Calculated properties

Q: What does GFN1-xTB (tight binding) give for rock-salt VC (under biaxial strain of +2% in the (001) plane, other dimensions fixed) (remark: without LO-TO splitting)?
A: The top optical phonon is 431 cm-1.

Q: What does PBEsol give for alpha-Ti (No. 194) (remark: without LO-TO splitting)?
A: The top optical phonon is 197 cm-1.

Q: What does PET-MAD-S 1.6 (machine-learned potential) give for Sc2YN3 (I4/mmm) (remark: without LO-TO splitting)?
A: The top optical phonon is 585 cm-1.

Q: What does PBE give for L12 Nb3Si (remark: without LO-TO splitting)?
A: The top optical phonon is 280 cm-1.

Task: estimate the PET-OMat-S (machine-learned potential) result for hexagonal MoSi2C3 (No. 186) (remark: without LO-TO splitting).
Answer: top optical phonon 789 cm-1

Q: What does EAM (force field) give for tetragonal Ti2W2CoCu3 intermetallic (No. 107) (remark: doubtful: it relaxed to a cell whose proportions differ from the given one's by over 8%; without LO-TO splitting)?
A: The top optical phonon is 279 cm-1.

Task: estimate the PET-OMAD-S (machine-learned potential) result for Ba3Si2 (P43212) (remark: without LO-TO splitting).
Answer: top optical phonon 343 cm-1

Q: What does r2SCAN+SOC give for KAgPdBr4 (Pmmm) (remark: without LO-TO splitting)?
A: The top optical phonon is 254 cm-1.